* uncoated rutile-phase TiO2(110), ordered monolayer of the alcohol C4H10O (R-OH → RO* + H*, R = butyl, H* on a surface anion), 2-molecule cell, 3.49 molecules/nm²: rev-vdW-DF2 (remark: this kind of calculation missed its lab check; sensitive to the slab's thickness; such changes were mostly too negative; protons moved, so the layer isn't quite the equation's product) work function change upon coating (vacuum level shift, no band bending) -1.63 eV